DFT results

## amorphous SiO2 with 4.1 OH per nm², reaction O-H* + O-PO(OMe)2* → (O)2PO(OMe)* + MeOH (later ligand exchange; following O-H* + PO(OMe)3 → O-PO(OMe)2* + MeOH; the grafted P is bonded to one O of the surface), 1.45 nm² cell
transition-state theory on rev-vdW-DF2//r2SCAN+rVV10 results
remark: r2SCAN+rVV10 missed its lab check on barriers; one patch of a glass that a learned potential made
log₁₀ k at 100 °C (barrier crossing, k in s⁻¹): -15.1
log₁₀ k at 200 °C (barrier crossing, k in s⁻¹): -9.5
log₁₀ k at 300 °C (barrier crossing, k in s⁻¹): -5.9
log₁₀ k at 400 °C (barrier crossing, k in s⁻¹): -3.4